- clean Al(111) surface, S atom (in F3S, which has no bond to the surface; bonded to 3 F) of reacted SF6 (split into F3S (with no bond to the surface) and 3 × F (on Al)), adsorbed at a surface density of 0.91 × 10¹⁴ per cm²: r²SCAN ΔSCF on r²SCAN+rVV10 geometries (remark: not checked against measurements; other products may be lower; a charge-transfer final state, so the main line may lie higher) XPS chemical shift of S 2p3/2 vs. S bonded to 6 F in SF$_6$(g) (adsorbate-free surface work function added) -9.51 eV, final-state (FS) term of the S 2p3/2 CLS (ref. S bound to 6 F in SF$_6$ gas, adsorbate-free surface WF added) -4.67 eV